crystal, space group, functional, remark, formation energy per atom [eV/atom]
spinel CdSc2Se4, -, DFT-PBEsol, -, -1.4
trigonal V2Nb3HfN6, "P3m1, no. 156", DFT (LDA), -, -1.5
monoclinic AlIn3As2SbP, "Cm, no. 8", DFT-r2SCAN, -, -0.4
monoclinic MgSrBaAs2, "Cm, no. 8", PBEsol+D3(BJ), doubtful: it includes the strain energy of another functional's geometry, -1.1
hexagonal AlNaSi, "P63/mmc, no. 194", PET-OMat-S+D3(BJ) (machine-learned potential), -, 0.0
rhombohedral Al4GaP4As, "R3m, no. 160", PBEsol+D3(BJ), doubtful: it includes the strain energy of another functional's geometry, -0.4
Cs2MgC2O6, R-3m, DFT-HSE06, -, -1.9
hexagonal Mo3AsP2, "P-62c, no. 190", DFT-r2SCAN, -, -0.5
BaSrGaGe, Amm2, DFT (LDA), -, -0.6
KInH2, Cmcm, DFT (LDA), -, -0.3
cubic SnCu7, "Fm-3m, no. 225", r2SCAN+SOC, -, 0.1
trigonal Mg2SrH6, "P-31m, no. 162", PET-MAD-S 1.6 (machine-learned potential), -, -0.4